When a neutral Te vacancy (site 4 of 6) in Cd4Zn3SeTe6 [R3m] (42-atom cell) is calculated with DFT (PBEsol), the calculated width of the largest electronic gap close to EF is 0.484 eV and the calculated gap between the highest occupied and lowest unoccupied levels is 0.484 eV. When PtSbTe [P2_13] is calculated with DFT (r2SCAN), the calculated bandgap energy is 0.00 eV. We ran AM05 on neutral antisite iron on the zinc sublattice in ZnFePO5 [P-1] (32-atom simulation cell) (remark: doubtful: the moment doesn't fit the electron count, so bands are partly filled on this k-mesh) and found that its total spin moment per cell is 4.141 Bohr magnetons and its maximum atom-resolved spin moment is 3.741 Bohr magnetons. When the (001) surface of PdCuSn [I4/mmm] (6.8 Å film) is calculated with hybrid DFT (HSE06), the calculated bandgap energy is 0.00 eV. When a neutral arsenic vacancy (next to 6 In) in In2AlAs3 [P-3m1] (24-atom supercell, referenced to the pure elements) is calculated with SevenNet-0 (machine-learned potential), the defect formation enthalpy ΔHf is 0.40 eV. When Ta6Mo5Co [Immm] is calculated with DFT (r2SCAN), the DOS near EF (about ±0.4 eV) is 0.590 states/eV per atom. When a cobalt substitutional on palladium in SrMgPdSi2 [I-4m2] (substituted fraction x = 1/5) is calculated with SCAN+rVV10 (remark: doubtful: it includes the strain energy of another functional's geometry), the substitutional energy is 1.66 eV. We ran DFT (PBEsol) on BaSr2Zn [P4mm] and found that its volume is 41.3 Å^3/atom. When a (010)-oriented GeSiCSn surface [Pmm2] (thickness t = 13.2 Å) is calculated with DFT (PBEsol), the surface energy γ is 1.04 J m-2. We ran rVV10 on the neutral copper interstitial in NbVI6 [P-31m] (24-atom supercell, referenced to the pure elements) (remark: doubtful) and found that its defect formation enthalpy ΔHf is 0.96 eV. When Ca3Mg2NbO6 [C2] is calculated with DFT (r2SCAN), the DOS near EF (about ±0.4 eV) is 0.395 states/eV per atom. We ran HSE06+D3(BJ) on a sheet of AsSeCl [P3m1] (1 layer) (remark: doubtful) and found that its VBM depth below vacuum is 6.06 eV. We ran DFT (LDA) on the (010) face of potassium nitrite (KNO2) [P2_1/c] (thickness t = 14.3 Å) and found that its VBM depth below vacuum is 5.16 eV. When a neutral indium vacancy (site 1 of 3) in Y2Sc2In3N7 [R3m] (42-atom supercell, referenced to the pure elements) is calculated with WC (remark: doubtful: it includes the strain energy of another functional's geometry), the defect formation enthalpy ΔHf is 5.29 eV. We ran DFT (r2SCAN) on a (11-20)-oriented IrCo surface [P-6m2] (thickness t = 7.9 Å) and found that its vacuum work function is 4.61 eV. When a (11-20) film of LaAg2Zn (about 11 Å thick (on the ordered crystal's own axes), with Cu for the outermost Ag) is calculated with DFT (PBEsol), the nearest-neighbor distance averaged over all atoms is 2.691 Å, the z_max − z_min of the atomic positions is 8.941 Å and the distance from a substituted site to the nearest host atom in the film is 2.465 Å. When Ti8Ru6CuAg [Fmm2] is calculated with DFT (r2SCAN), the mean bond length at the Ag site for 8-fold coordination is 2.708 Å. We ran hybrid DFT (HSE06) on Ga8P6AsSb [Amm2] and found that its calculated width of the largest electronic gap close to EF is 1.527 eV and its calculated gap between the highest occupied and lowest unoccupied levels is 1.527 eV. We ran hybrid DFT (HSE06) on a (100)-oriented SrSnS2 surface [P2_1/m] (thickness t = 12.6 Å) and found that its calculated smallest valence-to-conduction band gap at the same k-point is 1.698 eV. When a lithium substitutional on scandium in NaCl-type scandium monosulphide (25% Li-doped) is calculated with TM, the DOS near EF (about ±0.4 eV) is 0.279 states/eV per atom. We ran hybrid DFT (HSE06) on Zr6GaAl [P-6m2] and found that its DOS near EF (about ±0.4 eV) is 0.687 states/eV per atom. When In7RuSb8 [P-4m2] (distant pair) is calculated with MACE-MPA-0 (machine-learned potential), the pair interaction energy E_int (negative values indicate attraction) is 0.187 eV. When a rhodium substitutional on tungsten in wolframite-type magnesium tungsten oxide (substituted fraction x = 1/8) is calculated with hybrid DFT (HSE06) (remark: doubtful: two programs disagree under PBEsol), the substitutional energy is 8.56 eV. When the (100) surface of Ti2NbCN2 [I4mm] (4.6 Å film) is calculated with r2SCAN+D3(BJ)-ATM (remark: doubtful), the DOS near EF (about ±0.2 eV) is 0.438 states/eV per atom.